[HSE06+D3] lithium aluminum telluride (LiAlTe₂) (space group Pna2₁, No. 33): magnetization M = 0.00 Bohr magnetons per atom